DFT results

According to transition-state theory on r2SCAN+rVV10, the reaction Ru(chd)(CO)3 → Ru(chd)(CO)2* + CO (Ru(chd)(CO)3 = tricarbonyl(1,3-cyclohexadiene)ruthenium) at a full inhibitor layer of (dimethylamino)trimethylsilane (bound by SiMe3(NMe2) + H* → SiC3H9* + C2H7N; 0.7 per nm²) on methylated amorphous SiO2 (a model of SiOCH), with 2.8 Si-CH3 and 1.4 OH per nm² (1.45 nm² cell, gas at 10 Pa) (remark: not checked against measurements; one patch of a glass that a learned potential made; the slab may have a lower form; with estimated vibrations) has a Arrhenius activation energy of the reaction from the adsorbed state (250 °C) of 1.68 eV, a log10 of the prefactor of the reaction from the adsorbed state in s⁻¹ (250 °C) of 12.7, a log10 of the rate constant of the reaction from the adsorbed state in s⁻¹ (250 °C) of -3.5 and a log10 of the reaction probability per collision (250 °C) of -16.6.